First-principles data

Formula; Space group; Method; Sommerfeld coefficient γ (r2SCAN, SOC-corrected where applicable) [mJ/(mol K²)]
AlFe₅Si₄; P4/mmm; r²SCAN with the coupling to phonons; 4.24